Simulation summary

Crystal & Space group & Case & Functional & Result \\
\hline
Tl2NaSmCl6 & Fm-3m, #225 & - & WC & magnetization M 0.50 μ_B/atom \\
Mo2NiPt & Pmm2, #25 & at 4 gigapascals & LDA & mean density of states in a window of roughly ±0.2 eV centred on EF 0.795 states/eV per atom; Fermi velocity averaged over the Fermi surface 3.390 10⁵ m/s \\